First-principles data

Task: estimate the AM05 result for AgAlGeS4 (I-4).
Answer: calculated band gap 2.2 eV

Q: What does HISS give for Al3AsSb2 (P63mc)?
A: The calculated band gap is 1.4 eV.

Q: What does LDA give for the gallium oxide GaO (Immm)?
A: The calculated band gap is 1.7 eV.

Task: estimate the DD-RSH-CAM result for the indium aluminum nitride In2Al3N5 (R3m) (+1% isotropic strain within the (0001) plane).
Answer: calculated band gap 2.5 eV

Q: What does optB88-vdW give for Cd4Se3Te (Cm)?
A: The calculated band gap is 0.2 eV.

Q: What does HSE06+D3 give for the calcium manganese oxide CaMn2O8 (P-3m1) (remark: doubtful: it relaxed to a cell whose proportions differ from the given one's by over 8%)?
A: The calculated band gap is 3.1 eV.

Task: estimate the MVS result for the yttrium hafnium niobium oxide YHf2NbO8 (I-4).
Answer: calculated band gap 4.1 eV

Task: estimate the HSE06 result for the magnesium cadmium telluride MgCdTe2 (P-4m2) ((001) plane strained biaxially by +3%, remaining dimensions unchanged).
Answer: calculated band gap 2.0 eV